First-principles data

## TiWO$_{5}$ (I4mm)
vdW-DF results
energy of formation: -2.58 eV per atom

## Ag$_{6}$ZnTl (P4/mmm)
DFT (PBEsol) results
remark: doubtful: it includes the strain energy of another functional's geometry
energy of formation: 0.05 eV per atom

## InB$_{5}$As$_{2}$Sb$_{4}$ (P3m1)
DFT-LDA results
remark: doubtful: it includes the strain energy of another functional's geometry
energy of formation: 0.33 eV per atom

## La$_{3}$FeAl$_{2}$O$_{9}$ (P4/mmm)
DFT-LDA results
remark: doubtful: it includes the strain energy of another functional's geometry
energy of formation: -3.33 eV per atom

## ordered Hf$_{0.25}$Zr$_{0.75}$O$_{2}$ (C222)
MACE-MPA-0+D3(BJ) (machine-learned potential) results
energy of formation: -3.58 eV per atom

## NbRe$_{2}$ (P$\bar{3}$m1)
MACE-MPA-0 (machine-learned potential) results
energy of formation: 0.14 eV per atom

## KMnPO$_{4}$ (P$\bar{1}$)
PBE+U results
energy of formation: -2.60 eV per atom

## SnGeSSe (Pm)
LAK results
remark: doubtful: it includes the strain energy of another functional's geometry
energy of formation: -0.28 eV per atom

## Ag$_{2}$PbHfO$_{4}$ (P$\bar{3}$m1)
r2SCAN meta-GGA results
energy of formation: -1.36 eV per atom

## Mo$_{2}$F$_{5}$ (C2/c)
r2SCAN meta-GGA results
remark: not the ground state; doubtful: it includes the strain energy of another functional's geometry
energy of formation: -2.22 eV per atom

## Sc3Ni4Ge4 (Immm)
DFT (PBE) results
energy of formation: -0.74 eV per atom

## ordered HfS$_{0.5}$Se$_{1.5}$ (Cm)
rev-vdW-DF2 results
energy of formation: -1.44 eV per atom